First-principles data

MoI on O-precovered Mo(110) (6.2 O/nm²), 1.12 nm² cell; optB88-vdW//rev-vdW-DF2 (remark: the same calculation in rev-vdW-DF2 missed its lab check on clean surfaces; an adsorbed state may be short-lived); change in adsorption energy from the clean surface (positive if weaker): 1.24 eV
atomic Si adsorbed on Rh(111) precovered with 10.2 Si per nm², 1.57 nm² cell; RPBE//rev-vdW-DF2 (remark: the same calculation in rev-vdW-DF2 missed its lab check on clean surfaces; the surface itself rearranges; an adsorbed state may be short-lived; the clean surface's cell may differ in width); change in adsorption energy from the clean surface (positive if weaker): 0.58 eV
PF3 on N-precovered Ru(0001) (3.8 N/nm²), 1.59 nm² cell; rev-vdW-DF2 (remark: this method missed its lab check on clean surfaces; the clean surface's cell may differ in width); change in adsorption energy from the clean surface (positive if weaker): 0.17 eV
Ir(MeCp) adsorbed on Ir(111) precovered with 5.0 O per nm², 1.61 nm² cell; RPBE//rev-vdW-DF2 (remark: the same calculation in rev-vdW-DF2 missed its lab check on clean surfaces; the clean surface's cell may differ in width); change in adsorption energy from the clean surface (positive if weaker): 0.16 eV
Cp adsorbed on Al/Ni-terminated NiAl(110) precovered with 0.6 Ni(Cp) per nm², 1.64 nm² cell; optB88-vdW//rev-vdW-DF2 (remark: the same calculation in rev-vdW-DF2 missed its lab check on clean surfaces; the clean surface's cell may differ in width); change in adsorption energy from the clean surface (positive if weaker): 0.01 eV